First-principles data

Task: estimate the r²SCAN+U result for V3MgO8 (P21/c).
Answer: energy of a vacancy of O in a face 3.41 eV